Simulation summary

r²SCAN run on CdHg₄Se₂Te₃ (I4̄m2), (100) face, 6.8 Å thick film finished: CBM depth below vacuum = 4.48 eV
SG4 run on calcium metaniobate (C2/m), (010) face, 5.7 Å thick film finished: theoretical min. direct gap = 3.538 eV
r²SCAN run on Ta10Ge7 (P-31m), (10-11) surface, 8.4 Å film finished: workfunction = 3.98 eV
r²SCAN run on SrMgAg₂In₂ (P3̄m1) finished: DOS near EF (about ±0.2 eV) = 0.395 states/eV per atom